Computed values

substitutional Si_Ti in an a-HfO2/a-SiO2 stack between TiN(001) electrodes with an O excess of 1.7 nm⁻², in the electrode's outer plane at interface 1 (with the amorphous HfO2), at a site bonded to 5 N + 1 O, 8.6×10¹³ per cm²; HSE06 (remark: one site in one model); net atomic charge of Si from Bader analysis: 3.09 e